Simulation summary

rhombohedral YInN$_{2}$ (yttrium indium nitride) in R$\bar{3}$m, rhombohedral; DFT-PBE; hole mass (harmonic mean over directions): 0.627 m_e
rhombohedral Ga$_{3}$Al$_{4}$As$_{7}$ (gallium aluminum arsenide) in R3m, rhombohedral, R3m chemical order, 29% hetero-pairs; PBE+D3(BJ); hole mass (harmonic mean over directions): 0.144 m_e
Mg2GeO2Se2 in Cm; vdW-DF-C09; hole mass (harmonic mean over directions): 1.234 m_e
trigonal CdZnS$_{2}$ (cadmium zinc sulfide) in P3m1, trigonal, +4.5% (11$\bar{2}$0) biaxial strain, out-of-plane dimension fixed; PBEsol+D3; hole mass (harmonic mean over directions): 0.392 m_e